{"formula": "Ga3Al2P4Sb", "sg": "Cm", "xc": "PET-OMat-S (machine-learned potential)", "lowest optical phonon frequency at Γ (imaginary shown as negative) [cm^-1]": 58.79}
{"formula": "magnesium hafnium oxide Mg2Hf7O16", "sg": "R-3", "xc": "SevenNet-0 (machine-learned potential)", "lowest optical phonon frequency at Γ (imaginary shown as negative) [cm^-1]": 72.15}
{"formula": "HfZrS2Te2", "case": "2D sheet, +1% in-plane uniaxial strain perpendicular to the shortest lattice vector", "xc": "r2SCAN", "remark": "doubtful: the k-mesh, or the interpolation on it, may be too coarse", "lowest optical phonon frequency at Γ (imaginary shown as negative) [cm^-1]": -108.1}
{"formula": "Nb-Al-Cr-Mo compound Nb8AlCr3Mo4", "sg": "Pm-3m", "xc": "MACE-MPA-0 (machine-learned potential)", "lowest optical phonon frequency at Γ (imaginary shown as negative) [cm^-1]": 119.4}
{"formula": "NbAg5Zn4", "sg": "P4/mmm", "xc": "PBEsol", "lowest optical phonon frequency at Γ (imaginary shown as negative) [cm^-1]": 41.69}
{"formula": "Y-Pd-Pt compound Y4Pd3Pt", "sg": "P4/mmm", "xc": "MACE-MPA-0 (machine-learned potential)", "lowest optical phonon frequency at Γ (imaginary shown as negative) [cm^-1]": 36.16}
{"formula": "Ag4Ni5", "sg": "I4/mmm", "xc": "EAM (force field)", "lowest optical phonon frequency at Γ (imaginary shown as negative) [cm^-1]": 53.72}
{"formula": "Co-Pd-Ni compound CoPd4Ni8", "sg": "C2/m", "xc": "EAM (force field)", "lowest optical phonon frequency at Γ (imaginary shown as negative) [cm^-1]": 62.35}
{"formula": "CsHTe", "sg": "P2_1/m", "xc": "PBEsol", "lowest optical phonon frequency at Γ (imaginary shown as negative) [cm^-1]": 14.37, "average ε_∞": 3.550, "mean long-wavelength refractive index": 1.884}
{"formula": "Au4Li4Ge", "sg": "I4/mmm", "xc": "MACE-MPA-0 (machine-learned potential)", "lowest optical phonon frequency at Γ (imaginary shown as negative) [cm^-1]": 35.54}
{"formula": "Hf-Ti-Ag compound HfTiAg3", "sg": "P4mm", "xc": "PET-OMat-S (machine-learned potential)", "lowest optical phonon frequency at Γ (imaginary shown as negative) [cm^-1]": 50.93}
{"formula": "Ge5MoRh4", "sg": "P4/mmm", "xc": "PBEsol", "lowest optical phonon frequency at Γ (imaginary shown as negative) [cm^-1]": 39.67}